According to GGA-PBEsol, NiZrTe (F-43m) has a magnetic moment of 0.00 Bohr magnetons per atom.
According to r²SCAN, LaCuTeSe (Pmmn) has a magnetic moment of 0.00 Bohr magnetons per atom.